GGA-PBEsol run on TaNb2N3 [Amm2], uniaxial [100] strain of +1.5% finished: longest N–neighbour distance in the first coordination sphere = 2.243 Å, average transverse strain = -0.262 %
GGA-PBEsol run on GaB2N3 [Imm2], (001)-plane biaxial strain: +0.8% finished: longest N–neighbour distance in the first coordination sphere = 1.641 Å, (001) out-of-plane strain = -0.537 %
GGA-PBE run on Ga3AlN4 [Pmc21], -1.5% uniaxial strain along [100] finished: longest N–neighbour distance in the first coordination sphere = 1.987 Å, average transverse strain = 0.345 %
GGA-PBE run on TaVN2 [Pmm2], uniaxial [100] strain of -3% finished: longest N–neighbour distance in the first coordination sphere = 2.165 Å, average transverse strain = 0.485 %
GGA-PBEsol run on InGaAl2N4 [Pm], (010)-plane biaxial strain: +1.5% finished: longest N–neighbour distance in the first coordination sphere = 2.174 Å, (010) out-of-plane strain = -0.959 %
r²SCAN run on HfZr2TiN4 [Pmm2] finished: longest N–neighbour distance in the first coordination sphere = 2.305 Å
GGA-PBE run on In2GaAlN4 [Pm], (010)-plane biaxial strain: +1% finished: longest N–neighbour distance in the first coordination sphere = 2.217 Å, (010) out-of-plane strain = -0.667 %
GGA-PBE run on Zn2GeSiN4 [Pc], uniaxial [001] strain of -0.5% finished: longest N–neighbour distance in the first coordination sphere = 2.079 Å, average transverse strain = 0.134 %
r²SCAN run on YSc4InN6 [Cm], -1.5% uniaxial strain along [010] finished: longest N–neighbour distance in the first coordination sphere = 2.438 Å, average transverse strain = 0.378 %
PBE+D3(BJ) run on AlB3N3P [Pmm2], pressurized to 1.5 GPa finished: longest N–neighbour distance in the first coordination sphere = 1.563 Å, ΔV/V0 = -4.152 %
r²SCAN run on In2Al2N3P [Pmm2] finished: longest N–neighbour distance in the first coordination sphere = 2.192 Å
GGA-PBEsol run on Zn3In2Si3N8 [Pm], uniaxial [100] strain of -1.5% finished: longest N–neighbour distance in the first coordination sphere = 2.064 Å, average transverse strain = 0.391 %
GGA-PBEsol run on TaMo5N6 [C2/m], uniaxial [010] strain of -1.2% finished: longest N–neighbour distance in the first coordination sphere = 2.210 Å, average transverse strain = 0.310 %
GGA-PBEsol run on Hf2ZrTiN4 [Cmmm], pressurized to 2 GPa finished: longest N–neighbour distance in the first coordination sphere = 2.270 Å, ΔV/V0 = -0.694 %
GGA-PBE run on In3Ga3Al2N8 [Cm], (100)-plane biaxial strain: +1.5% finished: longest N–neighbour distance in the first coordination sphere = 2.206 Å, (100) out-of-plane strain = -0.826 %
GGA-PBEsol run on Sc2InAl2N5 [Immm], pressurized to 4.5 GPa finished: longest N–neighbour distance in the first coordination sphere = 2.258 Å, ΔV/V0 = -1.973 %
GGA-PBE run on W2MoN3 [Amm2], (010)-plane biaxial strain: +3% finished: longest N–neighbour distance in the first coordination sphere = 2.323 Å, (010) out-of-plane strain = -1.845 %
r²SCAN run on Ta5WN3 [Cm], (100)-plane biaxial strain: -2% finished: longest N–neighbour distance in the first coordination sphere = 2.161 Å, (100) out-of-plane strain = 1.679 %
r²SCAN run on InGa2Al3N6 [Cm], uniaxial [001] strain of +1% finished: longest N–neighbour distance in the first coordination sphere = 2.161 Å, average transverse strain = -0.199 %
GGA-PBEsol run on Ta2WCN2 [Amm2], (100)-plane biaxial strain: +1.6% finished: longest N–neighbour distance in the first coordination sphere = 2.234 Å, (100) out-of-plane strain = -0.557 %
GGA-PBE run on Sn3Ge2SiN8 [Pm], uniaxial [100] strain of +0.75% finished: longest N–neighbour distance in the first coordination sphere = 2.056 Å, average transverse strain = -0.198 %
DFT-LDA run on Ge2SiN4 [Pm], uniaxial [010] strain of -2% finished: longest N–neighbour distance in the first coordination sphere = 1.856 Å, average transverse strain = 0.412 %
r²SCAN run on Y2Sc3N5 [C2/m], (100)-plane biaxial strain: +1% finished: longest N–neighbour distance in the first coordination sphere = 2.453 Å, (100) out-of-plane strain = -0.451 %
GGA-PBEsol run on GaAlN2 [Pmn2_1] finished: longest N–neighbour distance in the first coordination sphere = 1.956 Å
GGA-PBEsol run on Ge2HfN4 [Pm], (010)-plane biaxial strain: +1.5% finished: longest N–neighbour distance in the first coordination sphere = 2.124 Å, (010) out-of-plane strain = -0.777 %
GGA-PBE run on SnGe3Si2N8 [Pm], +0.75% uniaxial strain along [100] (remark: doubtful: the result may have an error that comes from the set-up or the analysis) finished: longest N–neighbour distance in the first coordination sphere = 2.013 Å
GGA-PBE run on In2Ga2N3As [Pm], -1.5% uniaxial strain along [100] finished: longest N–neighbour distance in the first coordination sphere = 2.247 Å
r²SCAN run on WMo3N4 [C2/m], uniaxial [010] strain of +1.5% finished: longest N–neighbour distance in the first coordination sphere = 2.224 Å, average transverse strain = -0.348 %
r²SCAN+rVV10 run on AlB3N4 [Imm2], pressurized to 2 GPa finished: longest N–neighbour distance in the first coordination sphere = 1.563 Å, ΔV/V0 = -4.660 %
GGA-PBE run on YSc4N5 [Immm], -1.5% biaxial strain in the (001) plane finished: longest N–neighbour distance in the first coordination sphere = 2.371 Å, (001) out-of-plane strain = 0.728 %
GGA-PBEsol run on ZrTiN2O [Cm], at 20 GPa finished: longest N–neighbour distance in the first coordination sphere = 2.235 Å, ΔV/V0 = -7.012 %
GGA-PBE run on Hf2ZrTi2N5 [Cm], -1.2% biaxial strain in the (010) plane finished: longest N–neighbour distance in the first coordination sphere = 2.272 Å, (010) out-of-plane strain = 0.547 %